According to evGW0, triclinic CaBeSiO$_{4}$ (space group No. 1) has a calculated bandgap of 8.9 eV.
At the HSE06 level, orthorhombic CsS (cesium sulfide) (space group No. 71) shows a calculated E$_{g}$^dir of 2.92 eV.
According to r2SCAN+rVV10, orthorhombic Li$_{4}$TiS$_{4}$ (lithium titanium sulfide) (space group No. 63) has an enthalpy of formation of -1.5 eV/atom.
At the PBE level, orthorhombic Sc$_{2}$ZrNi$_{4}$Si$_{4}$ (scandium zirconium nickel silicide) (space group No. 71) shows an enthalpy of formation of -0.9 eV/atom.
At the r2SCAN+rVV10 level, Be2NF (space group Pmmn) shows a magnetic moment of 0.0 μB per atom.
According to PBE, tetragonal BaGa$_{2}$Se$_{4}$ (barium gallium selenide) (space group No. 125) has an enthalpy of formation of -1.1 eV/atom.
At the r2SCAN+U level, RbFeReO5 (space group C2/m) shows a magnetic moment of 0.0 μB per atom.
At the r2SCAN level, YMoO4 (space group I41/a) shows a magnetic moment of 0.0 μB per atom.
According to PBEsol+U, hexagonal CsCoBr$_{3}$ (cesium cobalt bromide) (space group No. 194) has a total (electronic + ionic) dielectric constant of 9.
According to PBE, trigonal Np-Os-Pt compound NpOsPt (space group No. 156) has a ρ of 18.71 g/cm^3, a formation energy with respect to competing phases of 55 meV/atom, a cohesive energy of the solid of 6.64 eV/atom and a total DOS at the Fermi energy of 2.25 per eV per atom.
According to r2SCAN, trigonal CsRb$_{2}$NaW$_{2}$O$_{8}$ (space group No. 164) has a ρ of 5.09 g/cm^3, a formation energy with respect to competing phases of -4 meV/atom and a cohesive energy of the solid of 5.35 eV/atom.
At the r2SCAN level, Sc6NiRuGa (space group Immm) shows a cell volume per atom of 20 Å3/atom.
At the HSE06 level, hexagonal SrAlBO$_{4}$ (space group No. 173) shows a calculated E$_{g}$^dir of 6.17 eV, a ρ of 3.81 g/cm^3 and a formation energy with respect to competing phases of 57 meV/atom.
At the r2SCAN+U level, monoclinic LiMnGe$_{2}$O$_{6}$ (space group No. 15) shows a magnetic moment of 0.4 μB per atom.
According to r2SCAN+U+rVV10, GaV3O6 (space group P1) has a ρ of 5.29 g/cm^3 and a formation energy with respect to competing phases of 21 meV/atom.
According to r2SCAN, monoclinic RbAuF$_{4}$ (rubidium gold fluoride) (space group No. 12) has a ρ of 4.99 g/cm^3, a formation energy with respect to competing phases of 14 meV/atom and a cohesive energy of the solid of 3.22 eV/atom. As measured, RbAuF4 (KBrF4 type, I4/mcm) has a density of 5.25 g/cm³ (powder, X-ray density).
According to r2SCAN+D4, AuAtO2 (space group C2/m) has an enthalpy of formation of 0.0 eV/atom.
At the r2SCAN+rVV10 level, LiH2PO4 (space group Pna21) shows a ρ of 2.20 g/cm^3, a formation energy with respect to competing phases of 17 meV/atom and a cohesive energy of the solid of 4.62 eV/atom. As measured, it has a density of 2.03 g/cm³.
According to r2SCAN, rhombohedral Zr-Ni-Be compound Zr$_{2}$Ni$_{3}$Be$_{14}$ (space group No. 166) has a calculated bandgap of 0.0 eV.
At the r2SCAN+rVV10 level, RbTaSe3 (space group Cmc21) shows a cell volume per atom of 28 Å3/atom.
According to r2SCAN+rVV10, orthorhombic Li$_{2}$CrO$_{2}$ (lithium chromium oxide) (space group No. 71) has an incompressibility of 101 GPa.
According to r2SCAN+rVV10, monoclinic KCuCl$_{2}$ (potassium copper chloride) (space group No. 12) has a total (electronic + ionic) dielectric constant of 5.
According to r2SCAN, trigonal Th$_{3}$O$_{4}$NH (space group No. 156) has a cell volume per atom of 15 Å3/atom.
At the PBE level, tetragonal Eu-Ga compound EuGa$_{2}$ (space group No. 141) shows a ρ of 6.81 g/cm^3, a formation energy with respect to competing phases of 29 meV/atom, a cohesive energy of the solid of 2.94 eV/atom and a total DOS at the Fermi energy of 1.02 per eV per atom.